Calculated properties

Compound  Space group  System  lab value  Theory  Remark  Calculated VBM–CBM gap [eV]
NbW2AgAl5  C2, #5  +1% biaxial strain in (100), no Poisson relaxation  -  PBEsol  doubtful: it relaxed to a cell whose proportions differ from the given one's by over 8%  0.0
YLuCl2Br4  C2, #5  biaxially strained by +0.75% in the (001) plane  -  HSE06+D3  -  5.4
Mg2SnCdSe4  C2/m, #12  biaxially strained by +1.5% in the (010) plane  -  r2SCAN  -  0.5
ruthenium tetroxide  C2/c, #15  external pressure of 1 GPa  -  DSH  -  5.4
vanadium monoselenide  P63/mmc, #194  uniaxial strain ε = +2.4% along [1-100]  -  HSE06  not the ground state; doubtful  1.1
NbNi2Al  P4/mmm, #123  -  NbNi2Al (Heusler, Fm-3m): band gap = 0 eV (a metal, no gap)  HSE12s  -  0.0
ZrZnPbAl  Pmmm, #47  biaxially strained by -2.4% in the (001) plane  -  GAM  -  0.0
sulfur dioxide  Fdd2, #43  -  -  PBEsol  -  2.9
ZrMoSe4  Cm, #8  -  -  HSE06+D3(BJ)  -  0.0
Ta2GaCl6  C2/m, #12  biaxially strained by -0.5% in the (001) plane  -  r2SCAN+rVV10  -  0.0
SnSHCl  R3m, #160  -  -  mTASK  -  0.7
Li2Ni2TeO6  C2/m, #12  -  -  PBEsol+SOC  not the ground state  1.0
NbI5  P-1  at 8 GPa  NbI5 (phase not stated) at ambient pressure: band gap = 1.0 eV  HSE06+D3(BJ)  -  0.6
Pb2ZnF6  I4/mmm, #139  fixed Ba2ZnF6 cell  -  HSE06  -  5.2
ScCrC2  P4/nmm, #129  -  -  HSE06  -  0.0
Ca3Ga4Si2  C2/m, #12  +2% uniaxial deformation along [100], cell otherwise fixed  -  GAM  -  0.0